DFT results

According to r2SCAN+rVV10 with HSE06 band edges, CaI2 (0001) (P-3m1) on KLaTe2 (0001) (R-3m) has a valence band step from KLaTe2 to CaI2 of -3.88 eV and a conduction band step from KLaTe2 to CaI2 of -1.56 eV. According to r2SCAN+rVV10, Fm-3m Al(100) on Cmc21 Y3GaO6(110) has a shortest nearest-neighbor distance across the interface of 1.86 angstrom and an interface dipole of 2.12 eV. At the r2SCAN+rVV10 level, the Co2Al9 (101) (P2_1/c)/Cu (110) (Fm-3m) interface, lattice match 3 shows an ideal work of separation of 3.21 J/m2, a shortest nearest-neighbor distance across the interface of 2.28 angstrom and a contact potential of -0.347 eV. According to HSE06+SOC, AlSb/Hg0.0625Zn0.9375Te on AlSb(110) (remark: this method failed a lab check: barrier for electrons) has a conduction band step from AlSb to Hg0.0625Zn0.9375Te of -0.180 eV.